According to DFT (PBEsol), a (11-20) film of YB2 (about 10 Å thick, with Al for the outermost Y) has a ⟨dNN⟩ of 2.038 Å, a vertical distance between the top and bottom atoms of 7.689 Å and a substituent–host nearest-neighbor distance in the film of 2.554 Å.